Simulation summary

Within r2SCAN+D3(BJ), InCuH$_2$O$_2$ [C2, No. 5] (remark: doubtful: it includes the strain energy of another functional's geometry) is found to have a formation energy per atom of -0.74 eV/atom.
zinc tin nitride (ZnSnN$_2$) [Pm, No. 6] was studied in PET-OMAD-S (machine-learned potential), where its formation energy per atom equals 0.01 eV/atom.